Calculations on the GaN–Hf0.8Si0.2O1.71N0.19 interface with dielectric-dependent PBE0 (remark: a learned potential made the glass) yield a calculated insulator gap of 5.801 eV.
Calculations on amorphous Nb2Si2O9 on InGaSb2 with dielectric-dependent PBE0 (remark: a learned potential made the glass; this method failed its lab check) yield a calculated insulator gap of 6.696 eV.
With dielectric-dependent PBE0, we obtain for the Si3Ge–Y2O3 interface (remark: a learned potential made the glass; this method failed its lab check) a calculated insulator gap of 5.463 eV.
With dielectric-dependent PBE0, we obtain for the MoSe2 monolayer–Ta0.7La0.3O2.2 interface (remark: a learned potential made the glass; this method failed its lab check) a calculated insulator gap of 5.727 eV.
With dielectric-dependent PBE0, we obtain for the GaN–Nb2Zr2O9 interface (remark: a learned potential made the glass) a calculated insulator gap of 5.342 eV.
With dielectric-dependent PBE0, we obtain for the GaN–Sc0.9Zr0.1O1.55 interface (remark: a learned potential made the glass) a calculated insulator gap of 5.823 eV.
With dielectric-dependent PBE0, we obtain for the Ge–Zr0.9P0.1O2.05 interface (remark: a learned potential made the glass; this method failed its lab check) a calculated insulator gap of 5.796 eV.
Calculations on the Si–GexSi1−xO2 (x = 0.8) interface with dielectric-dependent PBE0 (remark: a learned potential made the glass; this method failed its lab check) yield a calculated insulator gap of 7.137 eV.
Calculations on the MoS2 monolayer–Ta0.7Ti0.3O2.35 interface with dielectric-dependent PBE0 (remark: a learned potential made the glass; this method failed its lab check) yield a calculated insulator gap of 5.198 eV.
Calculations on the MoS2 monolayer–Si0.9Zn0.1O1.9 interface with dielectric-dependent PBE0 (remark: a learned potential made the glass; this method failed its lab check) yield a calculated insulator gap of 8.902 eV.
Calculations on amorphous Sc2Ti2O7 on AlGaAs2 with dielectric-dependent PBE0 (remark: a learned potential made the glass; this method failed its lab check) yield a calculated insulator gap of 5.088 eV.
Calculations on the InAs–SiO0.8N0.8 interface with dielectric-dependent PBE0 (remark: a learned potential made the glass; this method failed its lab check) yield a calculated insulator gap of 6.428 eV.